DFT results

## Cu₂CdSnTe₄ [I4̄2m]
PET-OMat-S (machine-learned potential) results
frequency of the lowest Γ-point optical mode (negative values denote imaginary frequencies): 39.46 cm^-1

## Y₃Tl₃S₃TeSe₂ [Cm]
PBEsol results
direction-averaged hole mass m_h (harmonic mean): 0.299 m_e
VRH shear modulus G: 24.59 GPa
isotropic Young's modulus in the Voigt–Reuss–Hill (VRH) scheme: 62.17 GPa
Γ-point frequency of the computational cell's topmost phonon branch: 240.8 cm^-1
ν_VRH: 0.264
longitudinal acoustic velocity (polycrystalline average): 3.462 km s⁻¹

## BeCd3Te4 [I-42m]
HSE06 results
ΔH_f: -0.55 eV atom⁻¹

## Ag3Cu [I4/mmm]
r²SCAN results
crystal density: 10.11 g/cm^3
average distance from each atom to its closest neighbor: 2.821 Å
a-axis length: 3.989 Å
lattice constant c: 7.989 Å
Ag-site bond length averaged over the 12 nearest neighbours: 2.822 Å